Simulation summary

## FeTi₂Ta (No. 40)
DFT-r2SCAN results
remark: doubtful: the cells may differ in a second way, such as a distortion that only some of them made, so their differences needn't come from the stated change
mixing energy relative to Ta₃Fe and Ti₃Fe in the Pm3̄n structure: -18.36 meV/atom